Task: estimate the PBEsol result for Bi substituting for Ge (site 2 of 7) in Ge7SSe3Te3 [Cm] (1 in 28).
Answer: substitutional energy 0.64 eV

Q: What does LDA give for the (100) surface of In6PSb5 [C2] (13.6 Å film)?
A: The ionization energy is 4.66 eV.

Task: estimate the LDA result for the (101) facet of VPt3Zn2 [P4/mmm] (film thickness 10.7 Å).
Answer: WF 4.75 eV

Q: What does r2SCAN+D3(BJ)-ATM give for a two-dimensional crystal of CdI2-type CaI2 [P-3m1] (2-layer slab)?
A: The ionization energy is 7.01 eV.

Task: estimate the LDA result for a Ca_Mg center in MgFeBi2O6 [R3] (1 out of 4) (remark: doubtful: it includes the strain energy of another functional's geometry).
Answer: substitutional energy 0.06 eV

Task: estimate the BEEF-vdW result for the (010) facet of K2W2O7 [P21/c] (film thickness 6.9 Å).
Answer: ionization energy 5.68 eV

Q: What does PET-MAD-S 1.6 (machine-learned potential) give for the (0001) surface of Bi2Se3 [R-3c] (6.5 Å film)?
A: The E_surf is 0.32 J/m^2.

Task: estimate the PBEsol result for a Cu_Mg center in ordered Mg0.4Cd0.6S0.8Te0.2 [I-4m2] (Cu doping level: 10%).
Answer: total magnetization of the cell 0.998 μB and highest spin magnetic moment among all atomic sites 0.187 μB

Task: estimate the evGW0@r2SCAN result for ScAlAs2S8 [P-4].
Answer: calculated VBM–CBM gap 3.44 eV

Q: What does r2SCAN+D3(BJ) give for the (11-20) facet of RbLiGeF6 [P312] (film thickness 5.2 Å)?
A: The ionization energy is 9.50 eV.

Task: estimate the r2SCAN+SOC result for a Pb_Nb center in Cr3Si-type Nb3Pt (Pb doping level: 16.7%).
Answer: D(E) averaged from about 0.4 eV below to about 0.4 eV above E_F 0.807 states/eV per atom

Q: What does PBEsol give for the (10-10) facet of IrPt2 [P-3m1] (film thickness 12.0 Å)?
A: The D(E) averaged from about 0.2 eV below to about 0.2 eV above E_F is 1.540 states/eV per atom.

Task: estimate the PBEsol result for the (110) surface of AgCl [P42/mnm] (17.5 Å film).
Answer: mean nearest-neighbor separation 2.480 Å, z_max − z_min of the slab's atomic positions 13.85 Å and smallest interatomic separation 2.368 Å

Task: estimate the SCAN+rVV10 result for a neutral In-on-Pd antisite in Zr2Pd2Ag2InAl [P-4m2] (32-atom cell, from the pure elements) (remark: doubtful: it includes the strain energy of another functional's geometry).
Answer: defect formation energy 1.45 eV

Q: What does G0W0+BSE give for cubic spinel Zn2GeO4?
A: The index of refraction at 589 nm (excitons included) is 1.953.
As measured, Zn2GeO4 (hexagonal, R-3) has a refractive index of 1.769 (at 589 nm, in the basal plane).

Task: estimate the LDA result for ScGe2 [C2/c].
Answer: D(E) averaged from about 0.4 eV below to about 0.4 eV above E_F 0.418 states/eV per atom

Task: estimate the GAM result for the (110) surface of Y5Ir4Ni [P4/mmm] (9.4 Å film).
Answer: D(E) averaged from about 0.2 eV below to about 0.2 eV above E_F 0.651 states/eV per atom

Q: What does GW (G0W0@r2SCAN) give for ScTl2BiS4 [P2/m]?
A: The calculated maximum gap around the Fermi energy is 1.098 eV and the calculated occupied-unoccupied gap is 1.098 eV.

Q: What does PBEsol give for La4Pt3Au [Pm-3m]?
A: The lattice parameter along the a axis is 5.971 Å.

Task: estimate the PET-MAD-S 1.6 (machine-learned potential) result for TaPd2 [I4/mmm].
Answer: elastic modulus C11 215.2 GPa, elastic modulus C12 225.4 GPa, elastic modulus C13 133.9 GPa, elastic modulus C33 360.1 GPa and elastic modulus C44 73.32 GPa

Q: What does vdW-DF-C09 give for a P_Te center (4-fold site) in Pt4AgTe8 [I-4m2] (1 out of 16)?
A: The D(E) averaged from about 0.4 eV below to about 0.4 eV above E_F is 0.378 states/eV per atom.

Task: estimate the PBEsol+DMFT result for Pt3Pd5 [R-3m].
Answer: maximum dynamically screened moment of a d shell in the paramagnetic state 0.104 μB and max. instantaneous d moment 0.748 μB

Task: estimate the PBEsol result for the (100) facet of Zn2Cr3O8 [C2/m] (film thickness 14.2 Å).
Answer: WF 5.30 eV

Task: estimate the PET-OMat-S (machine-learned potential) result for Fe3Ga2 [R-3m].
Answer: formation energy from the elements -0.08 eV per atom